{"formula": "gas-phase dissociation BMe3(OMe2)⁺ → BMe2(OMe2)⁺ + CH3", "xc": "ωB97M-V//ωB97X-D3(BJ)", "remark": "not checked against measurements", "dissociation energy at 0 K [eV]": 0.08}
{"formula": "gas-phase dissociation Sc(NMe2)2(OH)⁻ → Sc(NMe2)(OH)⁻ + NMe2", "xc": "ωB97M-V//ωB97X-D3(BJ)", "remark": "not checked against measurements", "dissociation energy at 0 K [eV]": 3.21}